Computed values

DFT (r2SCAN) gives CuV3O9 (P-6c2) (remark: the magnetic order is undecided) a largest atomic moment of 1.07 μB, a magnetisation of 0.11 T and a lead of parallel spins over the best other order of 0.0 meV per magnetic atom.
r2SCAN+rVV10 predicts that Ge<sub>2</sub>S<sub>5</sub>Sc<sub>2</sub> (P-3m1) has a barrier to sliding of 1.58 meV/Å².
hybrid DFT (HSE06) predicts that C<sub>2</sub>I<sub>2</sub>O<sub>2</sub>Os (Fdd2) has a theoretical band gap of 2.93 eV.
DFT (r2SCAN) gives a (021) slab of GeSn<sub>2</sub>Y (Cmcm) a work function of 4.45 eV.
DFT (r2SCAN) gives CrN<sub>2</sub>Re<sub>3</sub> (Amm2) a shear modulus of 137 GPa and a Young's modulus of 358 GPa.
r2SCAN+D4 predicts that Ge<sub>4</sub>Te<sub>5</sub> (P-3m1) has a density of 6.26 g/cm³, an energy above competing phases of 33 meV/atom and a states at Fermi level of 0.58 per eV per atom.
r2SCAN+rVV10 predicts that a (110) slab of AsGaGe<sub>2</sub>Hg<sub>8</sub>Te<sub>16</sub> (P-4) has a surface energy of 0.38 J/m².
r2SCAN+rVV10 gives In<sub>2</sub>Li<sub>4</sub>MgSe<sub>4</sub>SiTe<sub>4</sub> (P-42m) a formation energy of -0.89 eV per atom.
r2SCAN+rVV10 predicts that SnTe<sub>32</sub>Zn<sub>31</sub> (P-43m) has a theoretical band gap of 0.81 eV.
r2SCAN+U predicts that Li<sub>4</sub>Mn<sub>2</sub>O<sub>16</sub>Sb<sub>3</sub>V<sub>3</sub> (Cm) has a bulk modulus of 117 GPa.
r2SCAN+rVV10 gives W2MoSe6 (P63/mcm) a bulk modulus of 49 GPa.
r2SCANh gives Mo<sub>3</sub>Ni<sub>2</sub>O<sub>11</sub> (P-1) a largest atomic moment of 1.68 μB, a magnetisation of 0.00 T and a lead of parallel spins over the best other order of -10 meV per magnetic atom.
DFT (r2SCAN) gives a (112) slab of BaF<sub>24</sub>K<sub>3</sub>Sb<sub>3</sub>Tc (Pmm2) a surface energy of 0.19 J/m².
DFT (r2SCAN) gives InIrSb (F-43m) a volume of 21.5 Å³ per atom.
DFT (r2SCAN) gives Zr2Pb2C (P-3m1) (remark: the magnetic order is undecided) a largest atomic moment of 0.04 μB, a magnetisation of 0.03 T and a size of the spin polarisation at Fermi level of 39 %.
DFT-PBEsol predicts that Cu<sub>6</sub>Ga<sub>6</sub>Th (Immm) has a formation energy of -0.29 eV per atom.